Calculated properties

SrAg2Si2 [I4/mmm]
functional: r²SCAN + Boltzmann transport
remark: this method missed its lab check
phonon-limited resistivity at 673 K (along a): 29.2 μΩ cm
phonon-limited resistivity at 673 K (along c): 18.8 μΩ cm
phonon-limited resistivity at 673 K (averaged over directions): 24.7 μΩ cm

the aqueous cleavage of the Si-N bond of Si(OH)3-NH2 (a cluster model of silicon nitride) by H2SO4, 3 further explicit waters, etchant at 1 mol/L, its parts already together, associative path
functional: PBE0-D3(BJ)/SMD//B3LYP-D4
remark: this method missed its lab check; in ωB97M-V/SMD it lies below a neighboring minimum, so is no barrier from that side
Gibbs energy of the first transition state relative to the separated reactants (Si-O forms and H transfer, 25 °C): -19.3 kJ/mol

baddeleyite-type HfO₂, point defect Ru_Hf, lowest-energy configuration for each charge state
functional: HSE06
remark: not checked against measurements
transition level above valence band (+1/0): 1.78 eV
pressure coefficient of the transition level's height above the valence band (+1/0): 1 meV/GPa
pressure coefficient of the transition level's depth below the conduction band (+1/0): -1 meV/GPa

oxygen vacancy (V_O) close to the interface between amorphous ZrO₂ and amorphous SiO₂, 1.2 Å into the amorphous ZrO2 from interface 1, total charge 0, reaction: the O vacancy + H2 → 2 H on its cations
functional: HISS + transition-state theory with a kT/h prefactor
remark: one path at one site in one model; the bonds that change differ from those named; the H2 is bound to the site; may include a change elsewhere in the stack; not checked against measurements
log10 of the zero-point-corrected reverse rate per second (at 125 °C): -9.4
log10 of the zero-point-corrected reverse rate per second (at 400 °C): -0.1